[r2SCAN+rVV10] AlSiP (P3m1): cell volume per atom = 20.4 A^3/atom
[r2SCAN+rVV10] Ba2BiO (Fd-3m): theoretical density = 6.75 g/cm3, energy above the lowest-energy combination of other phases = 383 meV per atom, cohesive energy of the solid = 4.10 eV per atom, N(E_F) = 0.32 per eV per atom
[r2SCAN+rVV10] Bi₂Pb₃Te₆ (C2/m): bulk modulus K = 32 GPa
[r2SCAN, Reuss's bound at 300 K] NbYN₂ (R3m): bulk modulus (Reuss bound) at room temperature calculated with r²SCAN = 228.4 GPa
[r2SCAN+rVV10] Li2ThP2 (P-3m1): heat of formation = -1.21 eV per atom
[r2SCAN+rVV10 with independent particles and HSE06's gap] PrBa₂AsS₂ (I4/mmm): spread of the absorption onset energy E_onset between polarisations = 1.15 eV, ε_∞ (IPA) = 9.12, maximum theoretical power conversion efficiency (PCE) of a solar absorber layer 500 nm thick = 14.4 %, linear absorption coefficient at a wavelength of 589 nm = 12.55 per μm
[DFT-r2SCAN] Zr₃Lu₄O₁₂ (P-1): computed band gap = 4.59 eV
[r2SCAN+rVV10] Mo₂CS₂ (R-3m): heat of formation = -0.58 eV per atom
[r2SCAN+U] V₃Li₅O₈ (C2/m): theoretical density = 3.84 g/cm3, energy above the lowest-energy combination of other phases = 34 meV per atom
[DFT-r2SCAN] Bi₂Ba₂KO₇ (I4/mmm): net spin moment = 0.00 μB per atom
[DFT-r2SCAN] Be₃Ni₂Si (R-3m): modulus of elasticity in shear = 80 GPa, Young's modulus = 208 GPa
[r2SCAN+rVV10] Ta₃TiTe₃I₅ (R3m): computed direct band gap = 0.71 eV